Simulation summary

Crystal	Space group	Method	Result	measured
Zr2Ni2Ag	P4/mbm	r2SCAN+rVV10	near-Fermi-level density of states (DOS, window half-width ≈ 0.4 eV) 0.709 states/eV per atom	-
rhombohedral PtCo	R3m, No. 160	r²SCAN	a 2.679 Å; lattice parameter c 51.86 Å; ρ 15.70 g/cm^3; average nearest-neighbor distance 2.568 Å; smallest interatomic separation 2.454 Å	PtCo (P4/mmm): density = 15.5 g/cm³ (equiatomic permanent-magnet alloy)